Computed values

According to r2SCAN+SOC, Li substituting for V in D022 VAl3 (I4/mmm) (1 in 9) has a substitution energy of 1.55 eV.